Relaxed structures from a DFT study of C on N's site in Al7BN8 (Cm)

They can include metastable forms and reference structures, such as a clean host or a free molecule. Learned potentials proposed many of the starting structures, and made any amorphous part.

A periodic cell (Al42B6CN47, charge +5), relaxed in HSE06 with forces of up to 0.32 eV/Å left:
96
Lattice="9.7657 0 0.0055 4.8829 -9.1373 0.0027 -0.0177 0 -10.5579" pbc="T T T"
N 7.951 -9.13 -10.516
Al 9.831 -9.127 -10.542
N 12.871 -6.094 -10.529
N 8.003 -3.041 -10.541
Al 7.233 -7.554 -10.016
Al 12.216 -7.689 -9.92
N 5.427 -7.62 -9.681
N 10.363 -7.576 -9.668
Al 7.32 -4.509 -9.675
Al 7.28 -1.559 -9.742
N 10.321 -4.598 -9.595
Al 12.194 -4.624 -9.63
N 5.43 -4.543 -9.61
Al 2.469 -1.499 -9.637
N 5.422 -1.542 -9.65
N 10.35 -1.482 -9.597
N 12.648 -7.875 -8.065
Al 4.558 -7.248 -8.14
N 7.894 -7.24 -8.137
Al 9.562 -1.904 -8.055
Al 10.712 -7.54 -7.877
Al 5.051 -1.552 -7.866
Al 9.775 -4.592 -7.843
Al 4.901 -4.52 -7.845
N 7.87 -4.375 -7.806
N 7.777 -1.756 -7.825
N 2.99 -4.709 -7.716
N 3.075 -1.507 -7.71
C 7.954 -8.225 -7.521
N 10.385 -9.123 -6.971
N 5.432 -6.135 -7.025
N 5.673 -3.072 -6.973
B 7.281 -3.081 -6.984
N 10.381 -3.042 -6.972
Al 7.388 -0.179 -6.972
N 10.64 -5.971 -6.905
Al 7.222 -5.812 -6.903
Al 2.446 -3.076 -6.903
B 12.102 -5.657 -6.705
B 3.026 -0.419 -6.74
N 12.706 -6.043 -5.377
N 7.821 -3.074 -5.418
Al 4.833 -6.098 -5.261
N 7.953 -6.13 -5.292
N 2.998 -0.147 -5.319
N 7.944 -0.017 -5.251
Al 9.822 -6.091 -5.201
N 3.089 -3.085 -5.211
Al 4.965 -3.075 -5.222
Al 9.706 -3.068 -5.248
Al 4.962 -0.022 -5.202
Al 9.688 -0.033 -4.845
N 5.486 -7.602 -4.375
N 5.474 -4.625 -4.367
Al 7.367 -7.606 -4.341
N 10.331 -7.63 -4.342
Al 12.189 -7.621 -4.345
Al 7.346 -4.613 -4.338
Al 2.442 -4.519 -4.264
N 10.333 -4.55 -4.335
Al 2.478 -1.656 -4.252
Al 7.318 -1.563 -4.344
N 10.366 -1.589 -4.326
N 5.465 -1.539 -4.332
Al 9.808 -4.598 -2.558
Al 4.936 -4.548 -2.586
N 7.902 -1.417 -2.553
N 12.797 -7.742 -2.549
Al 4.945 -7.605 -2.544
Al 9.817 -7.614 -2.549
N 7.9 -7.509 -2.525
N 7.897 -4.709 -2.538
N 3.023 -4.429 -2.474
N 3.025 -1.703 -2.458
Al 4.942 -1.557 -2.543
Al 9.81 -1.56 -2.517
N 5.703 -6.077 -1.766
B 7.327 -6.034 -1.77
B 7.317 -0.06 -1.771
N 10.414 -6.099 -1.706
Al 12.246 -6.084 -1.715
B 2.44 -3.066 -1.688
N 5.533 -3.065 -1.694
Al 7.365 -3.064 -1.711
N 10.585 -3.071 -1.72
N 0.649 -0.012 -1.733
Al 2.488 -0.043 -1.73
N 5.686 -0.015 -1.74
N 7.851 -0.08 -0.254
N 7.84 -6.011 -0.22
Al 4.978 -6.027 -0.055
N 2.935 -3.06 -0.068
Al 9.739 -6.079 -0.007
Al 4.829 -3.052 -0.005
Al 9.896 -3.073 -0.001
Al 9.725 -0.026 -0.028

A periodic cell (Al42B6CN47, charge +4, net moment 1 μB), relaxed in HSE06 with forces of up to 0.38 eV/Å left:
96
Lattice="9.7657 0 0.0055 4.8829 -9.1373 0.0027 -0.0177 0 -10.5579" pbc="T T T"
N 7.96 -9.132 -10.517
Al 9.845 -9.129 -10.535
N 12.861 -6.087 -10.54
Al 9.866 -3.055 -10.535
N 7.992 -3.046 -10.545
Al 7.231 -7.561 -10.014
Al 12.242 -7.676 -9.891
N 5.427 -7.635 -9.672
N 10.372 -7.575 -9.667
Al 7.317 -4.512 -9.674
Al 7.305 -1.566 -9.714
N 10.321 -4.597 -9.604
Al 12.192 -4.624 -9.63
N 5.431 -4.547 -9.618
Al 2.463 -1.499 -9.638
N 5.434 -1.545 -9.644
N 10.348 -1.479 -9.589
N 7.899 -7.244 -8.137
N 12.651 -7.853 -8.046
Al 4.66 -7.463 -8.021
Al 10.711 -7.535 -7.873
Al 4.892 -4.558 -7.855
Al 9.769 -4.54 -7.855
Al 9.648 -1.69 -7.931
Al 5.045 -1.552 -7.86
N 7.865 -4.379 -7.808
N 7.803 -1.761 -7.818
N 2.983 -4.699 -7.718
N 3.073 -1.508 -7.711
C 7.861 -8.231 -7.519
N 10.387 -9.121 -6.975
N 5.436 -6.148 -7.024
N 5.669 -3.086 -6.984
B 7.291 -3.076 -7
N 10.383 -3.021 -6.973
Al 7.391 -0.179 -6.968
N 10.63 -5.952 -6.915
Al 7.223 -5.811 -6.9
Al 2.445 -3.077 -6.901
B 12.099 -5.659 -6.718
B 2.949 -0.418 -6.74
N 12.702 -6.042 -5.381
N 7.823 -3.075 -5.414
Al 4.834 -6.103 -5.264
N 7.954 -6.131 -5.288
Al 9.71 -3.063 -5.25
N 3 -0.147 -5.312
Al 9.825 -6.089 -5.207
N 3.094 -3.084 -5.208
Al 4.973 -3.077 -5.228
Al 4.96 -0.025 -5.213
N 7.939 -0.018 -5.241
Al 9.755 -0.036 -5.09
N 5.475 -7.62 -4.394
N 5.471 -4.629 -4.363
Al 7.353 -7.609 -4.345
N 10.334 -7.631 -4.347
Al 12.2 -7.635 -4.346
Al 7.345 -4.612 -4.339
Al 2.441 -4.521 -4.269
N 10.331 -4.547 -4.331
Al 2.468 -1.655 -4.254
N 10.358 -1.569 -4.345
N 5.47 -1.54 -4.335
Al 7.332 -1.549 -4.343
Al 4.935 -7.63 -2.574
Al 9.815 -7.614 -2.555
Al 4.931 -4.559 -2.578
Al 9.804 -4.587 -2.551
N 12.787 -7.741 -2.541
N 7.896 -7.512 -2.53
N 7.891 -4.71 -2.537
N 3.015 -4.429 -2.477
N 3.023 -1.702 -2.462
Al 4.942 -1.56 -2.549
Al 9.803 -1.536 -2.547
N 7.894 -1.417 -2.544
N 5.691 -6.096 -1.76
B 7.317 -6.041 -1.768
B 7.315 -0.058 -1.763
N 10.406 -6.098 -1.711
Al 12.24 -6.087 -1.716
B 2.431 -3.061 -1.687
N 5.527 -3.068 -1.696
Al 7.361 -3.061 -1.709
N 10.574 -3.053 -1.715
N 0.652 -0.012 -1.729
Al 2.489 -0.044 -1.729
N 5.682 -0.016 -1.74
N 7.838 -6.018 -0.22
N 7.851 -0.075 -0.241
N 2.936 -3.057 -0.07
Al 9.742 -6.08 -0.005
Al 4.965 -6.048 -0.03
Al 4.833 -3.052 -0.002
Al 9.729 -0.032 -0.03

A periodic cell (Al42B6CN47, charge +3), relaxed in HSE06 with forces of up to 0.18 eV/Å left:
96
Lattice="9.7657 0 0.0055 4.8829 -9.1373 0.0027 -0.0177 0 -10.5579" pbc="T T T"
N 12.892 -6.091 -10.534
N 8.009 -3.039 -10.537
Al 7.365 -7.614 -9.752
Al 2.483 -1.517 -9.754
N 10.349 -7.584 -9.674
Al 12.198 -7.591 -9.726
N 5.466 -1.547 -9.677
Al 7.316 -1.539 -9.729
N 5.478 -7.641 -9.632
Al 2.47 -4.614 -9.643
N 10.351 -4.588 -9.61
N 5.469 -4.542 -9.613
Al 7.353 -4.515 -9.64
N 10.362 -1.489 -9.63
Al 4.714 -7.285 -8.047
Al 9.597 -1.845 -8.045
N 7.975 -7.745 -7.937
Al 9.921 -7.604 -7.894
Al 5.039 -1.527 -7.897
N 3.092 -1.387 -7.939
N 12.695 -7.488 -7.832
N 3.014 -4.69 -7.78
Al 9.823 -4.589 -7.84
Al 4.939 -4.541 -7.843
N 7.897 -4.441 -7.776
N 7.814 -1.64 -7.836
B 7.674 -9.135 -7.472
N 10.378 -9.134 -6.974
Al 12.238 -9.133 -6.981
N 5.528 -6.111 -6.991
Al 7.373 -6.114 -6.988
N 10.566 -6.08 -6.991
B 12.168 -6.032 -6.956
N 5.684 -3.051 -6.995
B 7.286 -3.102 -6.957
Al 2.492 -3.017 -6.991
N 10.411 -3.019 -6.989
C 6.94 -9.135 -6.134
N 12.721 -6.085 -5.423
N 7.838 -3.048 -5.425
N 12.938 -9.134 -5.285
Al 4.847 -6.079 -5.265
N 7.984 -6.123 -5.257
Al 9.731 -3.051 -5.263
N 3.102 -3.007 -5.259
Al 9.796 -9.133 -5.227
Al 9.87 -6.098 -5.234
Al 4.987 -3.033 -5.237
Al 5.029 -9.133 -5.104
N 7.805 -9.134 -5.096
Al 12.258 -7.639 -4.364
N 5.476 -4.587 -4.37
Al 7.357 -4.591 -4.373
Al 2.476 -4.54 -4.376
N 10.36 -4.543 -4.367
Al 7.375 -1.492 -4.367
N 10.372 -7.636 -4.344
N 5.458 -7.545 -4.301
N 10.341 -1.584 -4.299
N 5.489 -1.494 -4.348
Al 7.31 -7.45 -4.179
Al 2.427 -1.681 -4.181
Al 9.851 -7.591 -2.554
Al 4.947 -4.552 -2.586
Al 9.83 -4.578 -2.584
Al 4.968 -1.539 -2.558
N 12.776 -7.743 -2.52
Al 4.91 -7.611 -2.529
N 7.911 -4.697 -2.532
N 3.029 -4.433 -2.535
Al 9.793 -1.519 -2.526
N 7.893 -1.386 -2.521
N 7.929 -7.447 -2.442
N 3.046 -1.683 -2.445
N 5.534 -9.133 -1.711
Al 7.373 -9.133 -1.715
N 10.585 -9.134 -1.741
B 12.201 -9.134 -1.74
N 5.708 -6.079 -1.737
B 7.342 -6.059 -1.702
N 10.426 -6.072 -1.709
Al 12.258 -6.075 -1.709
B 2.459 -3.071 -1.704
N 5.543 -3.057 -1.712
Al 7.375 -3.055 -1.712
N 10.591 -3.05 -1.734
N 12.737 -9.134 -0.148
N 7.848 -6.048 -0.131
N 2.966 -3.083 -0.135
N 8 -9.134 -0.001
Al 9.873 -9.134 -0.005
Al 14.62 -9.134 -0.004
Al 5.016 -6.056 -0.014
Al 9.749 -6.07 -0.01
Al 4.866 -3.061 -0.013
Al 9.898 -3.074 -0.011

A periodic cell (Al42B6CN47, charge +2, net moment 1 μB), relaxed in HSE06 with forces of up to 0.14 eV/Å left:
96
Lattice="9.7657 0 0.0055 4.8829 -9.1373 0.0027 -0.0177 0 -10.5579" pbc="T T T"
N 8.001 -3.069 -10.552
Al 5.013 -6.084 -10.544
N 12.902 -6.064 -10.534
Al 4.847 -3.045 -10.538
N 3.118 -0.012 -10.494
Al 4.998 -0.018 -10.516
Al 7.419 -1.472 -9.873
Al 12.248 -7.559 -9.68
Al 2.352 -1.462 -9.686
N 10.268 -1.527 -9.715
N 5.507 -7.657 -9.645
Al 7.396 -7.642 -9.615
N 10.377 -7.602 -9.63
Al 2.467 -4.583 -9.649
N 10.344 -4.609 -9.625
N 5.476 -4.546 -9.612
Al 7.348 -4.533 -9.633
N 5.522 -1.569 -9.643
Al 9.614 -1.644 -7.983
N 7.81 -1.286 -8.046
Al 4.927 -7.555 -7.925
Al 4.904 -4.609 -7.858
Al 5.895 -1.597 -7.854
Al 9.896 -7.645 -7.848
N 12.814 -7.353 -7.808
N 3.004 -4.595 -7.795
Al 9.83 -4.623 -7.85
N 7.998 -7.692 -7.742
N 7.9 -4.49 -7.722
N 2.292 -1.03 -7.619
C 1.074 -0.269 -7.176
Al 12.319 -8.941 -6.979
N 5.543 -6.129 -6.99
N 10.613 -6.104 -6.994
B 12.219 -6.042 -6.974
N 10.291 -3.073 -7.022
Al 2.353 -3.004 -6.956
N 5.583 -0.024 -6.972
B 7.531 -8.907 -6.852
Al 7.382 -6.138 -6.922
N 5.793 -3.202 -6.927
B 7.259 -3.521 -6.731
N 12.755 -6.068 -5.408
N 7.853 -3.136 -5.382
N 7.935 -9.072 -5.339
N 12.948 -9.135 -5.276
Al 4.88 -6.102 -5.268
Al 9.754 -3.084 -5.271
N 3.118 -3.005 -5.296
Al 4.936 -0.003 -5.254
N 8.027 -6.093 -5.213
Al 9.912 -6.103 -5.237
Al 4.984 -3.056 -5.22
Al 0.158 -0.028 -5.221
N 5.527 -7.606 -4.378
Al 12.284 -7.629 -4.362
N 10.396 -4.552 -4.356
Al 2.505 -4.517 -4.366
N 10.398 -1.575 -4.378
Al 2.52 -1.53 -4.353
N 5.512 -1.516 -4.355
Al 7.383 -1.501 -4.381
Al 7.412 -7.564 -4.298
N 10.414 -7.641 -4.343
Al 7.36 -4.657 -4.278
N 5.48 -4.608 -4.335
Al 4.973 -7.623 -2.588
Al 9.865 -7.603 -2.562
Al 4.952 -4.557 -2.553
Al 9.857 -4.594 -2.579
Al 4.977 -1.535 -2.565
Al 9.849 -1.52 -2.585
N 7.934 -1.41 -2.551
N 12.82 -7.722 -2.544
N 7.943 -7.475 -2.471
N 7.935 -4.722 -2.484
N 3.041 -4.41 -2.517
N 3.051 -1.647 -2.515
B 12.232 -9.084 -1.754
N 10.607 -3.053 -1.76
Al 7.406 -9.134 -1.687
N 10.599 -9.135 -1.728
N 5.724 -6.098 -1.732
B 7.353 -6.102 -1.691
N 10.444 -6.091 -1.702
Al 12.28 -6.073 -1.704
Al 7.381 -3.064 -1.72
B 2.452 -3.035 -1.744
N 5.543 -3.048 -1.696
N 0.687 -0.002 -1.75
N 12.764 -9.061 -0.239
Al 4.88 -9.122 -0.055
N 7.864 -6.095 -0.087
N 2.96 -3.018 -0.087
Al 9.764 -6.106 0.003
Al 9.888 -3.095 -0.029

A periodic cell (Al42B6CN47, charge +1), relaxed in HSE06 with forces of up to 0.14 eV/Å left:
96
Lattice="9.7657 0 0.0055 4.8829 -9.1373 0.0027 -0.0177 0 -10.5579" pbc="T T T"
Al 5.004 -6.069 -10.553
Al 9.747 -6.102 -10.55
N 7.997 -3.07 -10.551
N 12.891 -6.048 -10.533
Al 4.84 -3.03 -10.531
N 3.12 -0.002 -10.502
Al 4.999 -0.012 -10.512
Al 7.443 -1.467 -9.857
N 5.505 -7.624 -9.689
Al 12.258 -7.547 -9.664
N 10.252 -1.511 -9.715
Al 7.386 -7.635 -9.624
N 10.381 -7.597 -9.629
Al 2.463 -4.567 -9.639
N 10.34 -4.605 -9.619
N 5.471 -4.535 -9.615
Al 7.343 -4.53 -9.629
N 5.537 -1.56 -9.642
Al 2.342 -1.426 -9.641
N 7.82 -1.293 -8.033
Al 4.987 -7.626 -7.931
Al 4.895 -4.619 -7.858
Al 9.662 -1.578 -7.938
N 7.991 -7.698 -7.757
Al 9.885 -7.65 -7.848
N 12.827 -7.348 -7.809
N 2.996 -4.582 -7.788
Al 9.827 -4.615 -7.841
Al 5.906 -1.593 -7.849
N 7.895 -4.494 -7.722
N 2.304 -1.076 -7.653
C 0.965 -0.156 -7.114
Al 12.337 -8.937 -6.974
N 5.537 -6.131 -7.004
N 10.608 -6.107 -6.996
B 12.222 -6.048 -6.982
N 10.281 -3.074 -7.01
Al 2.345 -2.96 -6.951
N 5.59 -0.02 -6.971
B 7.454 -8.933 -6.875
Al 7.373 -6.15 -6.93
N 5.788 -3.202 -6.929
B 7.256 -3.522 -6.732
N 12.751 -6.077 -5.405
N 7.846 -3.145 -5.377
N 7.925 -9.091 -5.343
Al 4.878 -6.125 -5.283
Al 9.751 -3.089 -5.263
N 3.112 -3.014 -5.284
Al 0.182 -0.079 -5.263
Al 4.923 -0.012 -5.262
N 8.058 -0.007 -5.265
N 8.02 -6.105 -5.217
Al 9.906 -6.112 -5.24
Al 4.976 -3.063 -5.222
N 5.514 -7.626 -4.381
Al 12.284 -7.642 -4.363
N 10.389 -4.566 -4.351
Al 2.5 -4.526 -4.368
N 5.506 -1.523 -4.354
Al 7.38 -1.502 -4.378
N 10.408 -7.65 -4.344
Al 7.395 -7.583 -4.311
Al 7.352 -4.667 -4.284
N 5.471 -4.62 -4.341
N 10.386 -1.605 -4.338
Al 2.503 -1.538 -4.348
Al 4.97 -7.627 -2.598
Al 9.855 -7.603 -2.566
Al 4.944 -4.556 -2.559
Al 9.853 -4.592 -2.574
Al 4.97 -1.534 -2.566
Al 9.84 -1.525 -2.571
N 12.814 -7.719 -2.539
N 7.935 -7.475 -2.478
N 7.929 -4.718 -2.488
N 3.035 -4.411 -2.513
N 3.047 -1.648 -2.509
N 7.923 -1.41 -2.54
N 0.682 -0.002 -1.751
Al 7.4 -9.134 -1.685
N 10.592 -9.133 -1.728
B 12.226 -9.082 -1.747
N 5.718 -6.091 -1.743
B 7.347 -6.098 -1.696
N 10.437 -6.093 -1.701
Al 12.273 -6.072 -1.701
Al 7.373 -3.063 -1.715
N 10.602 -3.057 -1.743
B 2.446 -3.027 -1.731
N 5.534 -3.049 -1.695
N 12.761 -9.053 -0.235
Al 4.881 -9.105 -0.055
N 7.866 -6.085 -0.094
N 2.954 -2.998 -0.072
Al 9.886 -3.083 -0.011

A periodic cell (Al42B6CN47, net moment 1 μB), relaxed in HSE06 with forces of up to 0.20 eV/Å left:
96
Lattice="9.7657 0 0.0055 4.8829 -9.1373 0.0027 -0.0177 0 -10.5579" pbc="T T T"
Al 5.016 -6.093 -10.523
N 12.905 -6.093 -10.53
N 8.02 -3.051 -10.538
Al 9.899 -3.056 -10.543
Al -0.006 -0.005 -10.543
N 3.13 -0.001 -10.531
Al 5.01 -0.002 -10.535
Al 7.372 -1.563 -9.655
N 5.489 -7.646 -9.595
Al 7.379 -7.649 -9.631
N 10.38 -7.59 -9.639
Al 12.255 -7.581 -9.648
Al 2.492 -4.605 -9.646
N 10.375 -4.602 -9.636
N 5.493 -4.539 -9.632
Al 7.376 -4.536 -9.642
N 5.498 -1.551 -9.645
Al 2.498 -1.498 -9.643
N 10.377 -1.513 -9.64
Al 9.862 -7.625 -7.856
Al 4.956 -4.559 -7.854
Al 9.839 -4.576 -7.857
Al 9.803 -1.607 -7.871
Al 4.985 -1.514 -7.862
N 7.956 -7.731 -7.804
Al 4.898 -7.526 -7.824
N 12.773 -7.467 -7.789
N 3.038 -4.699 -7.8
N 7.922 -4.441 -7.797
N 7.895 -1.675 -7.801
N 3.089 -1.419 -7.813
C 0.894 -0.025 -7.06
N 5.546 -6.05 -6.977
Al 7.388 -6.093 -6.98
N 10.595 -6.093 -7.005
B 12.211 -6.084 -6.99
N 10.432 -3.08 -6.989
Al 2.506 -3.044 -6.987
N 5.715 -3.042 -7.007
B 7.332 -3.047 -7
B 2.523 -0.01 -7.027
N 5.554 0.001 -6.992
Al 7.389 -0.006 -6.983
N 7.884 -9.136 -5.389
N 12.746 -6.085 -5.395
N 7.866 -3.042 -5.4
Al 9.778 -9.133 -5.273
Al 4.881 -6.072 -5.264
N 8.02 -6.088 -5.253
Al 9.897 -6.085 -5.252
N 3.138 -3.041 -5.257
Al 5.017 -3.039 -5.253
Al 9.766 -3.04 -5.278
Al 4.96 -9.093 -5.215
N 12.876 -9.128 -5.243
Al 7.387 -7.58 -4.363
Al 12.254 -7.633 -4.353
Al 7.382 -4.598 -4.364
Al 2.495 -4.527 -4.366
N 10.379 -4.536 -4.351
Al 2.501 -1.547 -4.373
N 5.5 -1.494 -4.351
Al 7.377 -1.492 -4.359
N 10.378 -1.523 -4.37
N 5.5 -7.567 -4.336
N 10.379 -7.63 -4.348
N 5.5 -4.582 -4.346
Al 4.962 -7.618 -2.559
Al 9.844 -7.601 -2.571
Al 4.964 -4.554 -2.57
Al 9.845 -4.58 -2.576
Al 4.962 -1.533 -2.575
Al 9.849 -1.505 -2.574
N 12.809 -7.744 -2.507
N 7.926 -7.483 -2.51
N 7.927 -4.701 -2.514
N 3.045 -4.437 -2.518
N 3.041 -1.652 -2.519
N 7.93 -1.39 -2.514
N 5.55 -9.133 -1.704
N 10.602 -9.135 -1.732
B 12.23 -9.135 -1.715
N 5.72 -6.088 -1.723
B 7.347 -6.093 -1.713
N 10.435 -6.089 -1.711
Al 12.275 -6.088 -1.694
B 2.464 -3.045 -1.725
N 5.554 -3.043 -1.713
Al 7.394 -3.046 -1.701
N 10.603 -3.044 -1.742
Al 2.508 0 -1.697
N 7.87 -6.095 -0.121
N 2.99 -3.051 -0.13
N 7.878 -0.002 -0.119
Al 9.771 -6.096 0.003
Al 4.889 -3.046 -0.001

A periodic cell (Al42B6CN47, charge +5), relaxed in DD-RSH-CAM with forces of up to 0.40 eV/Å left:
96
Lattice="9.7657 0 0.0055 4.8829 -9.1373 0.0027 -0.0177 0 -10.5579" pbc="T T T"
N 7.948 -9.129 -10.517
Al 9.831 -9.127 -10.541
N 12.869 -6.094 -10.528
N 7.998 -3.045 -10.54
Al 7.228 -7.554 -10.018
Al 12.219 -7.692 -9.922
N 5.421 -7.616 -9.687
N 10.372 -7.579 -9.668
Al 7.316 -4.512 -9.674
Al 7.28 -1.561 -9.744
N 10.318 -4.599 -9.595
Al 12.19 -4.624 -9.632
N 5.427 -4.544 -9.61
Al 2.464 -1.5 -9.642
N 5.424 -1.541 -9.65
N 10.346 -1.49 -9.602
N 12.654 -7.878 -8.07
Al 4.555 -7.235 -8.148
N 7.885 -7.244 -8.134
Al 9.557 -1.925 -8.064
Al 10.724 -7.544 -7.879
Al 5.06 -1.551 -7.866
Al 9.78 -4.599 -7.841
Al 4.902 -4.514 -7.843
N 7.872 -4.379 -7.805
N 7.782 -1.757 -7.825
N 2.991 -4.703 -7.714
N 3.082 -1.507 -7.706
C 7.944 -8.224 -7.523
N 10.399 -9.125 -6.971
N 5.429 -6.128 -7.027
N 5.675 -3.07 -6.972
B 7.283 -3.082 -6.983
N 10.381 -3.048 -6.974
Al 7.398 -0.18 -6.973
N 10.647 -5.975 -6.905
Al 7.22 -5.809 -6.902
Al 2.446 -3.072 -6.902
B 12.104 -5.652 -6.701
B 3.032 -0.423 -6.737
N 12.707 -6.036 -5.374
N 7.824 -3.074 -5.414
Al 4.832 -6.096 -5.262
N 7.952 -6.128 -5.292
N 3.008 -0.148 -5.321
Al 9.824 -6.091 -5.202
N 3.086 -3.081 -5.21
Al 4.964 -3.074 -5.222
Al 9.707 -3.066 -5.249
Al 4.974 -0.022 -5.202
N 7.943 -0.017 -5.247
Al 9.678 -0.031 -4.824
N 5.484 -7.601 -4.37
N 5.473 -4.623 -4.368
Al 7.364 -7.603 -4.341
N 10.333 -7.629 -4.342
Al 12.188 -7.618 -4.345
Al 7.343 -4.613 -4.337
Al 2.44 -4.514 -4.264
N 10.332 -4.549 -4.337
Al 2.477 -1.652 -4.254
Al 7.317 -1.563 -4.343
N 10.364 -1.586 -4.322
N 5.467 -1.54 -4.332
Al 9.818 -7.614 -2.55
Al 9.807 -4.6 -2.562
Al 4.934 -4.545 -2.588
N 7.902 -1.419 -2.553
N 12.798 -7.739 -2.55
Al 4.946 -7.601 -2.539
N 7.9 -7.512 -2.528
N 7.896 -4.707 -2.538
N 3.021 -4.431 -2.475
N 3.023 -1.7 -2.461
Al 4.941 -1.557 -2.545
Al 9.811 -1.564 -2.513
N 5.701 -6.073 -1.764
B 7.326 -6.032 -1.767
B 7.315 -0.062 -1.768
N 10.412 -6.1 -1.707
Al 12.242 -6.083 -1.714
B 2.438 -3.066 -1.689
N 5.53 -3.064 -1.695
Al 7.361 -3.065 -1.709
N 10.582 -3.074 -1.719
N 0.647 -0.012 -1.734
Al 2.486 -0.043 -1.73
N 5.683 -0.017 -1.74
N 7.853 -0.081 -0.253
N 7.841 -6.016 -0.217
Al 4.975 -6.023 -0.058
N 2.938 -3.059 -0.067
Al 9.742 -6.084 -0.007
Al 4.83 -3.05 -0.006
Al 9.892 -3.079 -0.006
Al 9.724 -0.028 -0.029

A periodic cell (Al42B6CN47, charge +4, net moment 1 μB), relaxed in DD-RSH-CAM with forces of up to 0.50 eV/Å left:
96
Lattice="9.7657 0 0.0055 4.8829 -9.1373 0.0027 -0.0177 0 -10.5579" pbc="T T T"
N 7.956 -9.131 -10.518
Al 9.843 -9.129 -10.534
N 12.859 -6.088 -10.539
N 7.988 -3.05 -10.543
Al 9.861 -3.062 -10.539
Al 7.226 -7.56 -10.015
Al 12.243 -7.68 -9.894
N 5.422 -7.63 -9.68
N 10.379 -7.578 -9.669
Al 7.314 -4.515 -9.673
Al 7.303 -1.568 -9.716
N 10.32 -4.599 -9.605
Al 12.189 -4.624 -9.632
N 5.428 -4.546 -9.618
Al 2.459 -1.5 -9.642
N 5.435 -1.544 -9.644
N 10.345 -1.487 -9.595
N 12.654 -7.858 -8.053
N 7.89 -7.248 -8.135
Al 4.654 -7.445 -8.033
Al 10.722 -7.539 -7.876
Al 4.892 -4.55 -7.854
Al 9.772 -4.548 -7.854
Al 9.643 -1.713 -7.943
Al 5.053 -1.551 -7.86
N 7.866 -4.383 -7.806
N 7.805 -1.762 -7.82
N 2.983 -4.692 -7.716
N 3.079 -1.508 -7.707
C 7.854 -8.231 -7.52
N 10.401 -9.123 -6.976
N 5.434 -6.139 -7.026
N 5.671 -3.083 -6.983
B 7.293 -3.076 -6.999
N 10.383 -3.029 -6.974
Al 7.402 -0.18 -6.97
N 10.638 -5.957 -6.915
Al 7.221 -5.808 -6.899
Al 2.446 -3.072 -6.901
B 12.102 -5.653 -6.715
B 2.956 -0.422 -6.736
N 12.705 -6.036 -5.378
N 7.826 -3.075 -5.41
Al 4.834 -6.1 -5.265
N 7.953 -6.128 -5.288
Al 9.711 -3.062 -5.251
N 3.01 -0.148 -5.314
Al 9.827 -6.088 -5.208
N 3.091 -3.08 -5.207
Al 4.972 -3.075 -5.228
Al 4.97 -0.025 -5.213
N 7.938 -0.018 -5.238
Al 9.745 -0.034 -5.065
N 5.473 -7.617 -4.388
N 5.471 -4.626 -4.364
Al 7.352 -7.606 -4.345
N 10.336 -7.629 -4.347
Al 12.199 -7.633 -4.345
Al 7.343 -4.61 -4.338
Al 2.44 -4.516 -4.269
N 10.33 -4.547 -4.332
Al 2.468 -1.652 -4.256
N 10.357 -1.569 -4.34
N 5.472 -1.541 -4.334
Al 7.331 -1.549 -4.341
Al 4.936 -7.627 -2.568
Al 9.816 -7.614 -2.556
Al 4.931 -4.556 -2.579
Al 9.804 -4.59 -2.554
N 12.788 -7.738 -2.543
N 7.897 -7.515 -2.532
N 7.89 -4.708 -2.537
N 3.014 -4.432 -2.479
N 3.021 -1.699 -2.465
Al 4.941 -1.56 -2.55
Al 9.803 -1.539 -2.543
N 7.894 -1.42 -2.543
N 5.69 -6.091 -1.759
B 7.317 -6.039 -1.765
B 7.314 -0.06 -1.76
N 10.405 -6.098 -1.711
Al 12.237 -6.086 -1.715
B 2.429 -3.061 -1.687
N 5.525 -3.067 -1.697
Al 7.358 -3.062 -1.707
N 10.572 -3.058 -1.715
N 0.651 -0.012 -1.73
Al 2.486 -0.044 -1.73
N 5.68 -0.017 -1.739
N 7.839 -6.022 -0.217
N 7.853 -0.076 -0.24
N 2.939 -3.057 -0.068
Al 9.744 -6.084 -0.005
Al 4.961 -6.043 -0.033
Al 4.834 -3.051 -0.002
Al 9.728 -0.034 -0.031
